DFT results

| crystal | space group | method | plasma energy [eV] | root-mean-square Fermi velocity [×10⁵ m/s] | resistivity–mean free path product (ρλ) [×10⁻¹⁶ Ω m²] | smallest intraband plasma frequency [eV] | largest principal plasma frequency [eV] | resistivity scaling figure of merit ρλ for the best axis [×10⁻¹⁶ Ω m²] |
|---|---|---|---|---|---|---|---|---|
| Zr2Ni2Zn | Immm | DFT (r2SCAN) | 3.94 | 3.34 | 11.8 | 2.99 | 4.86 | 9.07 |